Calculated properties

- Rh2PtNi in P4/mmm, Li substituting for Ni, 1 in 8: SevenNet-l3i5 (machine-learned potential) energy of substitution -0.68 eV
- γ-CuTi-type TiAg, In_Ti defect, site fraction 1/16: DFT-r2SCAN energy of substitution 0.17 eV
- Nb4AlSnC2 in P-6m2, Ge substituting for C, 1 in 8: AM05 (remark: doubtful: it includes the strain energy of another functional's geometry) energy of substitution 3.65 eV
- TiSi4C5 in Imm2, #44, B_C defect (next to 4 Si), site fraction 1/25: PET-MAD-S 1.6+D3(BJ) (machine-learned potential) energy of substitution 1.85 eV
- Ir2S3 in Pbcn, Pt substituting for Ir, 1 in 16: DFT-PBEsol energy of substitution 0.83 eV
- Zr2RuPt3Si4 in P-4m2, #115, Nb_Zr defect, site fraction 1/8: DFT-r2SCAN energy of substitution 1.56 eV
- LaH6P3O12 in P3, Si substituting for P, 1 in 9: DFT-r2SCAN (remark: doubtful: the cell isn't fully relaxed) energy of substitution 0.91 eV
- Hg4SSe2Te in Pmm2, P substituting for Se, 1 in 8: DFT-HSE06 (remark: doubtful: it includes the strain energy of another functional's geometry) energy of substitution 1.56 eV
- Ba3SiO5 in I4/mcm, #140, Sr_Ba defect (8-fold site), site fraction 1/12: BEEF-vdW (remark: doubtful: it includes the strain energy of another functional's geometry) energy of substitution -0.13 eV
- Sn3Sb2Se6 in P-31m, #162, Al_Sn defect (site 2 of 2), site fraction 1/9: PET-OMat-S (machine-learned potential) energy of substitution -0.04 eV
- MgCu2SiS3Se in Cm, O substituting for S (site 1 of 2), 1 in 15: r2SCAN+D4 (remark: doubtful: it includes the strain energy of another functional's geometry) energy of substitution -1.68 eV
- Sr6RhPt in P-31c, #163, Ag_Pt defect, site fraction 1/4: DFT-HSE06 energy of substitution 1.68 eV
- La4Ni3O8 in I4/mmm, Fe substituting for Ni (site 1 of 2), 1 in 6: DFT-HSE06 (remark: doubtful: it includes the strain energy of another functional's geometry) energy of substitution -3.89 eV
- Sc3Ni2In4 in P-6, #174, Cd_In defect (11-fold site), site fraction 1/12: PET-OMat-S (machine-learned potential) energy of substitution 0.10 eV
- MoP in P3m1, #156, Fe_Mo defect, site fraction 1/18: r2SCAN+rVV10 energy of substitution 1.43 eV
- CaY2Se4 in Imma, #74, Cl_Se defect (4-fold site), site fraction 1/32: DFT-HSE06 (remark: doubtful: it includes the strain energy of another functional's geometry) energy of substitution -0.11 eV
- ScNiZn4 in Pmma, #51, W_Sc defect, site fraction 1/4: DFT-r2SCAN energy of substitution 2.96 eV
- GeS2 in Fdd2, #43, Ti_Ge defect (site 1 of 2), site fraction 1/12: DFT-r2SCAN energy of substitution -2.35 eV
- Y8GeTe3Se3 in R-3m, #166, S_Te defect, site fraction 1/6: DFT-r2SCAN energy of substitution -1.27 eV
- CaY2ZrAs4 in P2/m, #10, Na_Ca defect, site fraction 1/4: MACE-MPA-0 (machine-learned potential) energy of substitution 2.33 eV
- La2Ni3IrGe4 in Cmm2, #35, As_Ge defect (next to 2 Ir and 2 Ni), site fraction 1/12: MACE-MPA-0 (machine-learned potential) energy of substitution -0.12 eV
- La2Pd2PAsO2 in P4mm, Sn substituting for As, 1 in 4: rev-vdW-DF2 (remark: doubtful: it includes the strain energy of another functional's geometry) energy of substitution 0.37 eV
- MgPt6Pd in Fm-3m, #225, Al_Mg defect, site fraction 1/4: vdW-DF3-opt1 (remark: doubtful: it includes the strain energy of another functional's geometry) energy of substitution -0.07 eV
- YRhBC in P4/nmm, O substituting for C, 1 in 8: DFT-PBEsol energy of substitution -5.71 eV
- TaIrGe in F-43m, Ru substituting for Ir, 1 in 8: revTPSS (remark: doubtful: it includes the strain energy of another functional's geometry) energy of substitution 1.29 eV
- Hf5Al11 in P4mm, #99, Sn_Al defect (site 2 of 7), site fraction 1/22: SevenNet-l3i5 (machine-learned potential) energy of substitution 0.63 eV
- Ti2MoCo in Fm-3m, #225, Sc_Ti defect, site fraction 1/16: r2SCAN+SOC energy of substitution 1.05 eV
- SnGeSi6 in Amm2, #38, C_Ge defect, site fraction 1/4: DFT-PBEsol energy of substitution 1.79 eV
- 1T-ZrTe2, Mo_Zr defect, site fraction 1/9: optB88-vdW (remark: doubtful: it includes the strain energy of another functional's geometry) energy of substitution 3.11 eV
- Ba4RhO6 in I4/mmm, #139, Sr_Ba defect (6-fold site), site fraction 1/12: N12 (remark: doubtful: it includes the strain energy of another functional's geometry) energy of substitution -0.06 eV
- PtSbTe in P2_13, #198, Sn_Pt defect, site fraction 1/8: DFT-r2SCAN energy of substitution 1.73 eV
- B2 CoGa in Pm-3m, #221, Na_Ga defect, site fraction 1/16: DFT-r2SCAN energy of substitution 2.06 eV